{"formula": "Ba2MgAu", "sg": "Amm2, No. 38", "xc": "OFR2", "average volume per atom [Å³/atom]": 36.9}
{"formula": "RbBaSrO6I", "sg": "R3, No. 146", "xc": "MACE-MPA-0 (machine-learned potential)", "ΔEf [eV atom⁻¹]": -1.81}